DFT results

monoclinic Zn₃CdO₂S₂ (C2, monoclinic); r2SCAN meta-GGA; me*: 0.16 m₀
tetragonal CsKTe (P4₂/mmc, tetragonal); MACE-MPA-0 (machine-learned potential); softest optical mode frequency at q = 0 (negative if unstable): 22.79 cm-1
tetragonal SrZn₄ (I4/mmm, tetragonal); SevenNet-l3i5 (machine-learned potential); V/N: 20.3 Å3/atom
hexagonal VHfS₄ (P6̄m2, hexagonal); rVV10; bulk modulus B: 44 GPa
tetragonal Tl₂PBi (I4̄2d, tetragonal); DFT (PBEsol); near-Fermi-level density of states (DOS, window half-width ≈ 0.2 eV): 0.139 states/eV per atom
Ca2Pd (I4/mmm); HSE06 hybrid DFT; average electron speed at the Fermi level: 6.578 10⁵ m/s
NaBaTeF (P4/nmm); r2SCAN meta-GGA (remark: doubtful); me*: 0.95 m₀
rhombohedral LuHBr (R3̄m, rhombohedral), in the LuHCl lattice; HSE06+D3(BJ); calculated band gap: 0.00 eV
triclinic ZnIn₂S₂TeSe (P1, triclinic); DFT (PBEsol); V/N: 26.6 Å3/atom
monoclinic Ta₅Mo (C2/m, monoclinic); r2SCAN meta-GGA (remark: without LO-TO splitting); highest phonon wavenumber at q = 0 (without LO–TO splitting): 210 cm-1
cubic MgScCu₂ (Fm3̄m, cubic); DFT (PBEsol) (remark: without LO-TO splitting); highest phonon wavenumber at q = 0 (without LO–TO splitting): 278 cm-1
ZnNi2Ga (P4/mmm); r2SCAN meta-GGA; enthalpy of formation: -0.32 eV per atom